{"formula": "Ra2BiAcO6", "sg": "Fm-3m", "xc": "HSE06 hybrid DFT", "theoretical least direct gap [eV]": 3.96}